Within r2SCAN+U, V2NbO6 in P1, triclinic is found to have a main component Vzz of the EFG tensor at Nb of 12.1 ×10²¹ V/m², an EFG asymmetry parameter η at the Nb site of 0.49, a magnitude of the Nb quadrupole coupling constant of 93.3 MHz and a highest Nb NQR frequency of 15.3 MHz.

BaNiF5 in P212121 was studied in r2SCAN+U, where its bulk modulus K equals 55 GPa.

Sr5PtAg2 in C2/c was studied in r2SCAN meta-GGA, where its avg. Bader vol. (Sr) equals 26.3 Å3, its avg. Bader vol. (Pt) equals 47.3 Å3 and its avg. Bader vol. (Ag) equals 56.0 Å3.

Within r2SCAN meta-GGA, AlYbAsO in Pmc21, orthorhombic is found to have an a-axis electron effective mass of 0.26 m_0, an electron effective mass me* along the c direction of 0.34 m_0 and a me*[010] of 0.45 m_0.